SrCaZr2O6 in I-42m by r2SCAN meta-GGA (remark: doubtful: two programs disagree under PBEsol) → formation enthalpy -3.61 eV per atom